DFT results

rev-vdW-DF2 gives a Mo cluster of 3 atoms on the Si(111) surface, each top Si site bearing a single CH3 (best structure from the search, no reaction with the substrate) (remark: the same calculation in r2SCAN+rVV10 missed its lab check; an atom lies within the surface; includes the cost of raising sunken adatoms to the surface; rests on an intact structure that is metastable against reacting with the surface) a binding energy per atom relative to isolated adatoms (positive = bound) of 0.04 eV and an E_(N−1) + E_1 − E_N (adsorbed clusters and isolated adatom) of 0.38 eV.
GGA-PBEsol gives Rh_3/β-Mo2N(001) (bare surface) (best structure from the search, no reaction with the substrate) (remark: the same calculation in r2SCAN+rVV10 missed its lab check; rests on an intact structure that is metastable against reacting with the surface) a binding energy per atom relative to isolated adatoms (positive = bound) of -0.08 eV, an E_(N−1) + E_1 − E_N (adsorbed clusters and isolated adatom) of 0.38 eV, a formation energy per atom relative to the bulk metal of 0.74 eV and a cluster binding energy per atom with respect to atoms in vacuum (> 0 if bound) of 5.93 eV.
r2SCAN+rVV10 predicts that Mo_5/θ-TaN(0001)-Ta (clean surface, Ta-terminated) (best structure from the search, no reaction with the substrate) (remark: this method missed its lab check; the program warned about an electronic state; the slab's magnetism may be an artefact) has a binding energy per atom relative to isolated adatoms (positive = bound) of 0.38 eV, an E_(N−1) + E_1 − E_N (adsorbed clusters and isolated adatom) of 0.19 eV, a formation energy per atom relative to the bulk metal of 0.63 eV, a cluster binding energy per atom with respect to atoms in vacuum (> 0 if bound) of 5.36 eV and a fragmentation energy, N → 3 + 2 atoms, both fragments adsorbed of 0.21 eV.
HSE06+D3(BJ)//r2SCAN+rVV10 gives a 6-atom Cu cluster on β-Si3N4(0001) with 6.0 Si-H and 6.0 NH per nm² (best structure from the search, no reaction with the substrate) (remark: the same calculation in r2SCAN+rVV10 missed its lab check; rests on an intact structure that is metastable against reacting with the surface) a binding energy per atom relative to isolated adatoms (positive = bound) of 1.43 eV, a cluster binding energy per atom with respect to atoms in vacuum (> 0 if bound) of 2.03 eV and a fragmentation energy, N → 4 + 2 atoms, both fragments adsorbed of 1.61 eV.